{"formula": "SiC", "sg": "P6_3mc, No. 186", "case": "substitutional B on the Si site at the C core of the basal 90° Shockley partial dislocation, 4H polytype, Burgers vector 1/3⟨1-100⟩, line along ⟨11-20⟩, glide plane (0001), core structure: glide set, with the single-period reconstruction, one defect per 12.3 Å of line", "xc": "HSE06 on r2SCAN geometries", "remark": "not checked against measurements", "most stable charge state (at the core, Fermi level at mid-gap) [e]": -1, "most stable charge state (in the bulk, Fermi level at mid-gap) [e]": -1, "transition level above the bulk valence band (+1/0, at the core) [eV]": 0.89, "transition level above the bulk valence band (0/-1, at the core) [eV]": 1.28, "transition level above the bulk valence band (0/-1, in the bulk) [eV]": 0.15}